oxygen on Cu_ML/Ir(111); r2SCAN (our DFT code, free layers: 2, k points: 12, layers: 4, smearing ev: 0.08, spin orbit: False); O adsorption energy from 1/2 to 1 ML: 0.2 eV
chemisorbed O on 1 ML of Al on Ir-covered Rh(111); RPA (VASP); O adsorption energy from 1/2 to 1 ML: -5.04 eV
oxygen on two atomic layers of copper supported on the (0001) face of cobalt (strain +3%); HSE06 (VASP, free layers: 2, k points: 12, layers: 4); O adsorption energy from 1/2 to 1 ML: 1.75 eV
O on Ru(0001) under -2.5% strain; RPA (GPAW, free layers: 2, layers: 4); O adsorption energy from 1/2 to 1 ML: -1.39 eV